Computed values

According to r2SCAN+rVV10, HfZn3 [P63/mmc, No. 194] has a width of the hyperbolic range of photon energy of 0.00 eV, a chroma C* of 3, a lightness L* of 79, a redness a* of 0.00, a yellowness b* of 3 and a least plasma energy over polarisations of 4.42 eV.

At the r²SCAN level, Ba3ZnAl4 [Pmmn, No. 59] shows a width of the hyperbolic range of photon energy of 0.00 eV, a chroma C* of 3, a lightness L* of 77, a redness a* of -2, a yellowness b* of 2 and a least plasma energy over polarisations of 1.02 eV.

According to r²SCAN, Zr5Ge4 [P41212, No. 92] has a width of the hyperbolic range of photon energy of 0.00 eV, a chroma C* of 4, a lightness L* of 75, a redness a* of -1, a yellowness b* of 4 and a least plasma energy over polarisations of 1.44 eV.

At the r2SCAN+rVV10 level, Cu2HgSnTe4 [I-42m, No. 121] shows a width of the hyperbolic range of photon energy of 0.00 eV, a chroma C* of 2, a lightness L* of 65, a redness a* of 1, a yellowness b* of -2 and a share of sunlight that a flat surface absorbs of 63 %.

At the r2SCAN+rVV10 level, CuSn2Sb3 [P3m1, No. 156] shows a width of the hyperbolic range of photon energy of 0.00 eV, a chroma C* of 5, a lightness L* of 80.3, a redness a* of 2, a yellowness b* of -4 and a least plasma energy over polarisations of 4.44 eV.

At the r²SCAN level, Ta5Ga3B [P63/mcm, No. 193] shows a width of the hyperbolic range of photon energy of 0.00 eV, a chroma C* of 3, a lightness L* of 78, a redness a* of -3, a yellowness b* of 2 and a least plasma energy over polarisations of 2.55 eV.

According to r2SCAN+rVV10, SrLaTe2 [R-3m, No. 166] has a width of the hyperbolic range of photon energy of 0.00 eV, a chroma C* of 17, a lightness L* of 42, a redness a* of 5, a yellowness b* of -16 and a least plasma energy over polarisations of 3.13 eV.

According to r²SCAN, Cr2Mn3Ga [P4/mmm, No. 123] has a width of the hyperbolic range of photon energy of 0.00 eV, a chroma C* of 4, a lightness L* of 72, a redness a* of 4, a yellowness b* of 0.0 and a least plasma energy over polarisations of 2.62 eV.

At the r2SCAN+rVV10 level, TbScTe [P4/nmm] shows a width of the hyperbolic range of photon energy of 0.00 eV, a chroma C* of 9, a lightness L* of 75, a redness a* of -2, a yellowness b* of 9 and a least plasma energy over polarisations of 1.63 eV.

At the r²SCAN level, Bi10Se3 [R-3m, No. 166] shows a width of the hyperbolic range of photon energy of 0.00 eV, a chroma C* of 5, a lightness L* of 83, a redness a* of -2, a yellowness b* of -4 and a share of sunlight that a flat surface absorbs of 42 %.

At the r2SCAN+rVV10 level, Sr9Bi3N2 [P-3m1, No. 164] shows a width of the hyperbolic range of photon energy of 0.00 eV, a chroma C* of 15, a lightness L* of 58.6, a redness a* of -7, a yellowness b* of -13 and a least plasma energy over polarisations of 2.02 eV.

At the r²SCAN level, Pd3Ag5 [R-3m, No. 166] shows a width of the hyperbolic range of photon energy of 0.00 eV, a chroma C* of 2, a lightness L* of 81, a redness a* of 1, a yellowness b* of 2 and a least plasma energy over polarisations of 6.43 eV.

At the r²SCAN level, Sc3Cu4Ge4 [Immm, No. 71] shows a width of the hyperbolic range of photon energy of 0.00 eV, a chroma C* of 1, a lightness L* of 76, a redness a* of 0.00, a yellowness b* of 0.0 and a least plasma energy over polarisations of 2.37 eV.

At the r²SCAN level, Pr5Bi4Te [R-3m, No. 166] shows a width of the hyperbolic range of photon energy of 0.00 eV, a chroma C* of 1, a lightness L* of 69, a redness a* of 0.00, a yellowness b* of -1 and a least plasma energy over polarisations of 2.53 eV.

At the r²SCAN level, Ir2HfSi [Pnma, No. 62] shows a width of the hyperbolic range of photon energy of 0.00 eV, a chroma C* of 2, a lightness L* of 74.3, a redness a* of 2, a yellowness b* of -1 and a least plasma energy over polarisations of 2.58 eV.

At the r2SCAN+rVV10 level, zincblende SnGe shows a width of the hyperbolic range of photon energy of 0.00 eV, a chroma C* of 4, a lightness L* of 71, a redness a* of 4, a yellowness b* of -2 and a share of sunlight that a flat surface absorbs of 54 %.

At the r2SCAN+rVV10 level, ThGeS [I4/mmm, No. 139] shows a width of the hyperbolic range of photon energy of 0.82 eV, a chroma C* of 1, a lightness L* of 68, a redness a* of 0.00, a yellowness b* of 1 and a least plasma energy over polarisations of 1.27 eV.

At the r²SCAN level, Pt5B2 [C2/m, No. 12] shows a width of the hyperbolic range of photon energy of 0.00 eV, a chroma C* of 7, a lightness L* of 79, a redness a* of 3, a yellowness b* of 7 and a least plasma energy over polarisations of 5.46 eV.

According to r²SCAN, La4CO3 [Cmmm, No. 65] has a width of the hyperbolic range of photon energy of 0.00 eV, a chroma C* of 17, a lightness L* of 56.7, a redness a* of -2, a yellowness b* of 17 and a least plasma energy over polarisations of 4.63 eV.

At the r2SCAN+rVV10 level, MoRuBe [Ima2, No. 46] shows a width of the hyperbolic range of photon energy of 0.00 eV, a chroma C* of 1, a lightness L* of 82, a redness a* of 1, a yellowness b* of 0.0 and a least plasma energy over polarisations of 2.86 eV.

At the r²SCAN level, Sc2PdIn8 [P4/mmm] shows a width of the hyperbolic range of photon energy of 0.00 eV, a chroma C* of 3, a lightness L* of 84, a redness a* of 1, a yellowness b* of 3 and a least plasma energy over polarisations of 3.49 eV.

At the r²SCAN level, zincblende indium(III) antimonide [F-43m, No. 216] shows a width of the hyperbolic range of photon energy of 0.00 eV, a chroma C* of 5, a lightness L* of 70.3, a redness a* of 2, a yellowness b* of 5 and a share of sunlight that a flat surface absorbs of 59 %.

According to r2SCAN+rVV10, FeTi6N4 [Cmcm, No. 63] has a width of the hyperbolic range of photon energy of 0.00 eV, a chroma C* of 3, a lightness L* of 78, a redness a* of 2, a yellowness b* of 2 and a least plasma energy over polarisations of 2.69 eV.

According to r²SCAN, YIn2Sn [P4/mmm, No. 123] has a width of the hyperbolic range of photon energy of 0.00 eV, a chroma C* of 1, a lightness L* of 87, a redness a* of -1, a yellowness b* of 0.0 and a least plasma energy over polarisations of 6.66 eV.

According to r²SCAN, WC-type molybdenum mononitride [P-6m2, No. 187] has a width of the hyperbolic range of photon energy of 0.00 eV, a chroma C* of 17, a lightness L* of 70, a redness a* of 12, a yellowness b* of 12 and a least plasma energy over polarisations of 7.36 eV.

At the r²SCAN level, CaLaFeVO6 [Pc] shows a width of the hyperbolic range of photon energy of 0.00 eV, a chroma C* of 5, a lightness L* of 51, a redness a* of -3, a yellowness b* of -5 and a share of sunlight that a flat surface absorbs of 80 %.

According to r2SCAN+rVV10, HgGeS [Pmmn, No. 59] has a width of the hyperbolic range of photon energy of 0.00 eV, a chroma C* of 3, a lightness L* of 78, a redness a* of -2, a yellowness b* of -3 and a share of sunlight that a flat surface absorbs of 52 %.

According to r²SCAN, Ti6Sn2N [P-3m1, No. 164] has a width of the hyperbolic range of photon energy of 0.00 eV, a chroma C* of 3, a lightness L* of 73.8, a redness a* of 1, a yellowness b* of 3 and a least plasma energy over polarisations of 1.32 eV.

According to r²SCAN, Nb6GaC4 [P63/mmc] has a width of the hyperbolic range of photon energy of 0.00 eV, a chroma C* of 4, a lightness L* of 80, a redness a* of -2, a yellowness b* of 4 and a least plasma energy over polarisations of 3.05 eV.

According to r²SCAN, Sc4In3Al [P4/mmm, No. 123] has a width of the hyperbolic range of photon energy of 0.00 eV, a chroma C* of 1, a lightness L* of 74, a redness a* of 0.00, a yellowness b* of -1 and a least plasma energy over polarisations of 3.26 eV.

According to r²SCAN, FeCo4Al [C2/m, No. 12] has a width of the hyperbolic range of photon energy of 0.00 eV, a chroma C* of 5, a lightness L* of 78, a redness a* of 4, a yellowness b* of 3 and a least plasma energy over polarisations of 5.65 eV.

According to r2SCAN+rVV10, InSbS2 [R-3m, No. 166] has a width of the hyperbolic range of photon energy of 1.05 eV, a chroma C* of 7, a lightness L* of 72, a redness a* of -4, a yellowness b* of 6 and a least plasma energy over polarisations of 1.16 eV.